Sr4Cu3NiGe2Si2 (space group Fmm2) was studied in r²SCAN (remark: doubtful: the cell and its end members may not have kept one structure), where its E_mix (ref. Sr2Ni2GeSi and Sr2Cu2GeSi, both P4mm) equals 17.46 meV atom⁻¹.

Within r²SCAN, Sr2CuNiGeSi (space group Pmm2) (remark: doubtful: the cell and its end members may not have kept one structure) is found to have an E_mix (ref. Sr2Ni2GeSi and Sr2Cu2GeSi, both P4mm) of 25.54 meV atom⁻¹.